r2SCAN+D3(BJ) run on BaAgBi in P63/mmc finished: theoretical occupied-unoccupied gap = 0.000 eV
PBE run on Al2 As2 In3 Sb3 in Imm2 finished: theoretical occupied-unoccupied gap = 0.000 eV
B3LYP run on CsCuO2 in Cmcm, Zn substituting for Cu, 25% Zn finished: theoretical occupied-unoccupied gap = 2.154 eV, total spin magnetic moment of the cell = 1 μ_B, maximum local spin moment = 0.226 μ_B
PBE run on AuGaGeTe4 in I-4, neutral Ge vacancy, 35-atom cell finished: theoretical occupied-unoccupied gap = 0.000 eV
PBE0@PBE run on Ga1 In1 S3 in R32, aluminum at the gallium position, substitution level 1/6 (remark: doubtful) finished: theoretical occupied-unoccupied gap = 1.998 eV
HSEsol run on In1 N3 Sc1 Y1 in I4mm, carbon at the nitrogen position (next to 4 In, 1 Sc and 1 Y), substitution level 1/15 finished: theoretical occupied-unoccupied gap = 0.660 eV, total spin magnetic moment of the cell = 1 μ_B, maximum local spin moment = 0.550 μ_B
LDA run on Bi1 Ge2 Sb1 Te5 in Cm finished: theoretical occupied-unoccupied gap = 0.024 eV
PBE run on marcasite-type ruthenium diantimonide, neutral antimony-on-ruthenium antisite, 24-atom simulation cell, +0.8% equibiaxial strain parallel to (001) finished: theoretical occupied-unoccupied gap = 0.000 eV
r2SCAN run on B20 RuGe in P2₁3, antimony at the germanium position, substitution level 1/16 finished: theoretical occupied-unoccupied gap = 0.000 eV
optB88-vdW run on Au2 P3 in C2/m, arsenic at the phosphorus position (3-fold site), 5.56% As doping finished: theoretical occupied-unoccupied gap = 0.000 eV
GFN1-xTB (tight binding) run on ordered Sn₀.₁₂₅Si₀.₈₇₅ in Pmm2 finished: theoretical occupied-unoccupied gap = 0.000 eV
LDA run on Mo1 Se5 Te3 W3 in P3m1, neutral tungsten vacancy (next to 6 Te), supercell size: 36 atoms finished: theoretical occupied-unoccupied gap = 0.000 eV
HSEsol run on 2H-tungsten diselenide, iron at the tungsten position, 25% Fe-doped, under +4.5% (0001) epitaxial strain finished: theoretical occupied-unoccupied gap = 0.000 eV, total spin magnetic moment of the cell = 2.025 μ_B, maximum local spin moment = 2.864 μ_B
PBE run on In2AsSb in R3m, neutral In vacancy (next to 3 As and 1 Sb), 32-atom cell finished: theoretical occupied-unoccupied gap = 0.000 eV
PBE run on Cd3 S2 Se1 in C2, tellurium at the selenium position, substitution level 1/4 finished: theoretical occupied-unoccupied gap = 0.121 eV
HSE06 run on Ga4Se3S in P3m1, Hg substituting for Ga (site 2 of 8), 12.5% Hg finished: theoretical occupied-unoccupied gap = 0.000 eV